Calculated properties

Task: estimate the PBEsol ΔSCF on r2SCAN geometries result for a Hf atom (bonded to 4 O at 2.02 to 2.34 Å and 1 Ti at 2.87 Å; 2.6 Å into the monoclinic HfO2(001) from the electrode's outer plane) in a stack of TiN(111)/m-HfO2(001)/TiN(111) stack (remark: atoms' shifts narrowly missed their lab check; one small model of the interface; a final state screened by an electron from the metal, up to 1 eV under the poorly screened one; the oxide's binding energies are probably too high).
Answer: ΔBE (Hf 4f, Fermi-referenced solid minus vacuum-referenced HfF4 gas) -9.51 eV